Simulation summary

Q: What does HSE give for the (10-10) surface of Sc2HfB6 (P6/mmm) (18.8 Å film)?
A: The N(E) within ~0.2 eV of E_F is 0.225 states/eV per atom.

Q: What does LDA give for Rh2NiAl(110) (Fm-3m, no. 225) (film thickness 4.2 Å)?
A: The N(E) within ~0.2 eV of E_F is 1.417 states/eV per atom, the spin polarization P close to the Fermi level is -33.73 % and the largest local magnetic moment (spin contribution) is 0.725 μ_B.

Task: estimate the WC result for TmZnSn2 (P4/nmm, no. 129).
Answer: N(E) within ~0.2 eV of E_F 4.155 states/eV per atom, spin polarization P close to the Fermi level -89.29 % and largest local magnetic moment (spin contribution) 1.255 μ_B

Task: estimate the GGA-PBEsol result for Pt7Ag6(10-11) (R-3m, no. 166) (film thickness 4.5 Å).
Answer: N(E) within ~0.2 eV of E_F 0.928 states/eV per atom

Q: What does mBEEF give for Ti3VC2N2(010) (C2/m, no. 12) (film thickness 6.0 Å) (remark: doubtful: the average over energy may be far from the value at the Fermi level itself, and can even change the other way)?
A: The N(E) within ~0.2 eV of E_F is 0.468 states/eV per atom.

Q: What does HSE give for Mg4AgCu(100) (I422, no. 97) (film thickness 13.0 Å)?
A: The N(E) within ~0.2 eV of E_F is 0.387 states/eV per atom.

Task: estimate the r²SCAN result for CCOC(100) (I4/mmm, no. 139) (film thickness 7.6 Å).
Answer: N(E) within ~0.2 eV of E_F 0.258 states/eV per atom

Task: estimate the MS1 result for MnRhAs(11-20) (P63mc, no. 186) (film thickness 8.1 Å).
Answer: N(E) within ~0.2 eV of E_F 0.521 states/eV per atom, spin polarization P close to the Fermi level 3.57 % and largest local magnetic moment (spin contribution) 3.950 μ_B

Task: estimate the HSEsol result for Ti2WCo3Ge3(010) (Amm2, no. 38) (film thickness 15.7 Å).
Answer: N(E) within ~0.2 eV of E_F 0.215 states/eV per atom, spin polarization P close to the Fermi level 24.34 % and largest local magnetic moment (spin contribution) 1.797 μ_B

Q: What does r²SCAN give for a (101) slab of ZrCo2Ni4 (thickness t ≈ 11 Å (ordered-cell indices), Pd substitution at the outermost Ni sites)?
A: The N(E) within ~0.2 eV of E_F is 0.736 states/eV per atom, the spin polarization P close to the Fermi level is -48.09 % and the largest local magnetic moment (spin contribution) is 2.064 μ_B.

Task: estimate the GGA-PBEsol result for V5Ru6Zn(010) (Cmmm, no. 65) (film thickness 6.3 Å).
Answer: N(E) within ~0.2 eV of E_F 1.145 states/eV per atom

Task: estimate the HSE result for Pd2Te(001) (I4/mmm, no. 139) (film thickness 4.1 Å) (remark: doubtful).
Answer: N(E) within ~0.2 eV of E_F 0.353 states/eV per atom

Q: What does r²SCAN give for PdAg3(100) (Pmmn, no. 59) (film thickness 11.6 Å)?
A: The N(E) within ~0.2 eV of E_F is 0.257 states/eV per atom.

Q: What does mTASK give for delta-Al3Ni2 (P-3m1, no. 164)?
A: The N(E) within ~0.2 eV of E_F is 0.214 states/eV per atom.

Task: estimate the LDA+SOC result for the (100) surface of FePd3Cu (Cmcm) (3.9 Å film).
Answer: N(E) within ~0.2 eV of E_F 0.930 states/eV per atom, largest local magnetic moment (spin contribution) 3.209 μ_B and largest absolute orbital contribution to an atom's magnetic moment 0.072 μ_B

Q: What does HISS give for the (0001) surface of Mg4In3 (P63/m) (13.2 Å film) (remark: doubtful)?
A: The N(E) within ~0.2 eV of E_F is 0.264 states/eV per atom.

Q: What does vdW-DF-cx give for Y3Rh2Sn(101) (P4/mmm, no. 123) (film thickness 9.7 Å)?
A: The N(E) within ~0.2 eV of E_F is 0.635 states/eV per atom.

Task: estimate the GGA-PBEsol result for a (11-20) slab of Mg2InN (thickness t ≈ 8 Å (ordered-cell indices), Sc substitution at the outermost In sites) (remark: doubtful).
Answer: N(E) within ~0.2 eV of E_F 0.408 states/eV per atom

Q: What does GGA-PBEsol give for IrCo4Al5(010) (Cmmm, no. 65) (film thickness 10.1 Å)?
A: The N(E) within ~0.2 eV of E_F is 0.604 states/eV per atom.

Task: estimate the r²SCAN result for AgCu3Ni2Sn2(11-20) (R-3m, no. 166) (film thickness 10.7 Å).
Answer: N(E) within ~0.2 eV of E_F 0.408 states/eV per atom

Task: estimate the GGA-PBEsol result for Ti2PtAgAl2 (P-6m2, no. 187).
Answer: N(E) within ~0.2 eV of E_F 0.813 states/eV per atom, shear modulus (VRH average) 55.93 GPa, E_Hill 149.0 GPa, C11 269.2 GPa, C12 117.3 GPa and C13 96.04 GPa

Task: estimate the EV93 result for Nb6WRh (I4/mmm).
Answer: N(E) within ~0.2 eV of E_F 0.737 states/eV per atom

Q: What does HSE give for a (100) slab of NbPt6Ni2 (thickness t ≈ 11 Å (ordered-cell indices), Pd substitution at the outermost Pt sites)?
A: The N(E) within ~0.2 eV of E_F is 0.578 states/eV per atom.

Q: What does r²SCAN give for Y4ScAu5(110) (P4/mmm, no. 123) (film thickness 9.9 Å) (remark: doubtful)?
A: The N(E) within ~0.2 eV of E_F is 0.882 states/eV per atom.

Q: What does r²SCAN give for the (100) surface of LaCoAl (Pbcm) (11.1 Å film)?
A: The N(E) within ~0.2 eV of E_F is 0.728 states/eV per atom.

Q: What does SOGGA give for VW8 (I4/mmm)?
A: The N(E) within ~0.2 eV of E_F is 0.416 states/eV per atom.

Task: estimate the WC result for the (110) surface of TaRu2In (Fm-3m) (8.9 Å film) (remark: doubtful).
Answer: N(E) within ~0.2 eV of E_F 0.621 states/eV per atom

Task: estimate the HSE result for Ir3Cu4Al3 (P2/m).
Answer: N(E) within ~0.2 eV of E_F 0.356 states/eV per atom

Q: What does r²SCAN give for Ir3CuZn4(100) (I4/mmm, no. 139) (film thickness 4.2 Å)?
A: The N(E) within ~0.2 eV of E_F is 0.756 states/eV per atom.

Task: estimate the v2-sregTM result for NbCo3Al2(101) (P4/mmm, no. 123) (film thickness 10.6 Å).
Answer: N(E) within ~0.2 eV of E_F 0.648 states/eV per atom

Q: What does HSE give for NiAgAl3(11-20) (R3m, no. 160) (film thickness 8.5 Å)?
A: The N(E) within ~0.2 eV of E_F is 0.342 states/eV per atom.

Q: What does mBEEF give for VMo4(0001) (R-3m, no. 166) (film thickness 13.4 Å)?
A: The N(E) within ~0.2 eV of E_F is 0.835 states/eV per atom.